According to r2SCAN+rVV10 with HSE06 band edges, As vacancy in HgInAsSe in R3m (in the growth that favours it most) (remark: further charges may be stable) has a formation energy with Fermi level at valence band top (charge +3) of 1.70 eV and a formation energy with Fermi level at valence band top (charge +1) of 1.79 eV.
At the HSE06 level, a Gd_Hf center in polar orthorhombic hafnium oxide in Pca21 (remark: 4f levels left out) shows a transition level above valence band (+1/-1) of 0.69 eV and a transition level below conduction band (+1/-1) of 5.40 eV.
According to r2SCAN+U, a pyroxene SrCoGe2O6(110) slab (O termination above CoO) has a surface energy of 0.85 J/m².
At the r2SCAN+rVV10 level, a C5H4N2O5Pb(10-1) slab in P21/c (H (out of CHN) termination above half a plane of Pb2H2O2, CN (out of CHN) and H2O2) shows a surface energy of 0.35 J/m².
According to r²SCAN, Vac_Ni-mediated Nb_Ni diffusion in orthorhombic nickel monosilicide has a migration barrier (along [0 1 0]) of 1.97 eV, a top of the highest hop in which the guest moves of 1.07 eV and a upper bound on the migration barrier (in all three dimensions) of 2.59 eV.
At the r²SCAN level, a BaAuSeF(201) slab in Cmme (Ba termination above Se) shows a calculated gap at face of 1.99 eV.
At the HSE06 level, an Al_Zr center in ordered BaZr0.5Ti0.5O3 in Fm-3m shows a transition level above valence band (+1/-1) of 1.16 eV and a transition level below conduction band (+1/-1) of 2.70 eV.
According to r2SCAN with HSE06 band edges, a Si_i center in HP3-silicon disulfide has a unpaired electrons (charge +4) of 0.00, a unpaired electrons (charge +3) of 1, a unpaired electrons (charge +2) of 0.00, a unpaired electrons (charge 0) of 0.00, a unpaired electrons (charge -1) of 1 and a unpaired electrons (charge -2) of 0.00.
According to r²SCAN, a neutral Vac_O center in strontium aluminate (SrAl2O4) in P21 (Wyckoff position 2a at (0.34, 0.5, 0.33), O-rich limit) has a formation energy of 6.48 eV.
At the HSE06 level, the (001) facet of strontium metasilicate (SrSiO3) in P-1 (2 O termination above O, from the bulk band edges) shows an ionization energy of 6.76 eV.
At the HSE06 level, a S_N center in Th3P4-type hafnium(IV) nitride shows a transition level above valence band (+1/0) of 1.95 eV and a transition level below conduction band (+1/0) of 0.00 eV.
At the r²SCAN level, the (01-12) surface of Ti2Ru3As2 in R3m (ending in As over As and 2 Ru) shows a work function of 5.10 eV.
At the r²SCAN level, a Ni7PdSi8(001) slab in P-1 (Ni3PdSi4 termination above Ni4Si4) shows a surface energy of 1.82 J/m².
According to r2SCAN with HSE06 band edges, S on Zn's site in zinc-blende ZnS in F-43m has a transition level above valence band (-1/-2) of 2.43 eV and a transition level below conduction band (-1/-2) of 0.94 eV.
At the r²SCAN level, the (101) surface of Y4HfN5 in I4 (ending in half a plane of N over Y and N and, on the other side, ending in half a plane of N over Y, N, Y and N) shows a mean surface energy of 2.00 J/m² and a mean tensile surface stress averaged over directions of 0.3 N/m.
According to r²SCAN, an ordered Ba0.8Sr0.2SnO3(001) slab in P4/mmm (BaO termination above SnO2, BaO, SnO2 and SrO, from the bulk band edges) has an ionization energy of 3.90 eV.